DFT results

cubic Ti8Mn4BeOs3 [Pm-3m]
functional: DFT (PBE)
Debye temperature ΘD from the average sound velocity: 388.3 K

Y6TaNbO14 [C2/m]
functional: MACE-MPA-0+D3(BJ) (machine-learned potential)
Debye temperature ΘD from the average sound velocity: 545.9 K

hexagonal ThAl3 [P6_3/mmc]
functional: DFT (PBEsol)
Debye temperature ΘD from the average sound velocity: 320.3 K

orthorhombic BaSrZr2O6 [Amm2]
functional: rigid-ion Morse (force field)
remark: doubtful
Debye temperature ΘD from the average sound velocity: 555.5 K

cubic Cd4SO3 [Pm-3m]
functional: MACE-MPA-0 (machine-learned potential)
Debye temperature ΘD from the average sound velocity: 321.4 K

tetragonal BaSrTiSnO6 [I-4]
functional: rigid-ion Morse (force field)
remark: doubtful
Debye temperature ΘD from the average sound velocity: 537.4 K

hexagonal Ti2NBr [P-6m2]
functional: DFT (PBE)
Debye temperature ΘD from the average sound velocity: 535.3 K

monoclinic Fe5Co2MnPtNi [Pm]
functional: MACE-MPA-0 (machine-learned potential)
Debye temperature ΘD from the average sound velocity: 349.2 K

orthorhombic MgTa2O6 (magnesium ditantalate) [Amm2]
functional: DFT (r2SCAN)
Debye temperature ΘD from the average sound velocity: 243.2 K

tetragonal LaSiGeNbO8 [I-4m2]
functional: DFT (r2SCAN)
Debye temperature ΘD from the average sound velocity: 541.4 K

tetragonal ordered Hf0.5Zr0.5N [P4/mmm]
functional: PET-OMAD-S (machine-learned potential)
Debye temperature ΘD from the average sound velocity: 540.0 K

rhombohedral Sc2GaAlO6 [R3]
functional: SevenNet-0+D3(BJ) (machine-learned potential)
Debye temperature ΘD from the average sound velocity: 650.7 K

Ag4GeCS6 [Cm]
functional: SevenNet-0 (machine-learned potential)
Debye temperature ΘD from the average sound velocity: 109.7 K

orthorhombic ordered In0.4Ga0.6As [Imm2]
functional: MACE-MPA-0 (machine-learned potential)
Debye temperature ΘD from the average sound velocity: 247.9 K

rhombohedral CuAlHfTiO6 [R3]
functional: MACE-MPA-0 (machine-learned potential)
Debye temperature ΘD from the average sound velocity: 482.6 K

rhombohedral ordered Mg3Sb1.5As0.5 [R-3m]
functional: DFT (PBEsol)
Debye temperature ΘD from the average sound velocity: 286.2 K

cubic ordered Sc0.75Al0.25N [Pm-3m]
functional: DFT (PBEsol)
Debye temperature ΘD from the average sound velocity: 941.2 K

Zr4CN3 [Pm-3m]
functional: DFT (r2SCAN)
Debye temperature ΘD from the average sound velocity: 695.6 K

monoclinic In6P3Sb2As [Cm]
functional: DFT (PBEsol)
remark: doubtful
Debye temperature ΘD from the average sound velocity: 226.7 K

tetragonal ordered Sc0.5In0.5N [P4/mmm]
functional: DFT (PBEsol)
Debye temperature ΘD from the average sound velocity: 621.3 K

cubic ordered PbSe0.25S0.75 [Pm-3m]
functional: DFT (r2SCAN)
Debye temperature ΘD from the average sound velocity: 221.0 K

orthorhombic AlIn3AsSb3 [Amm2]
functional: DFT (PBEsol)
remark: doubtful
Debye temperature ΘD from the average sound velocity: 216.4 K

Li2Sb2SeS3 [P1]
functional: PET-OMat-S (machine-learned potential)
Debye temperature ΘD from the average sound velocity: 213.9 K

orthorhombic In5AlP6 [Pmm2]
functional: PET-OMat-S (machine-learned potential)
Debye temperature ΘD from the average sound velocity: 314.9 K